Simulation summary

r2SCAN+rVV10 gives Bi2InCa3N (Immm) a C11 of 86.8 GPa, a C12 of 31.9 GPa, a C13 of 30.5 GPa, a C22 of 116 GPa, a C23 of 17.2 GPa and a C33 of 104 GPa.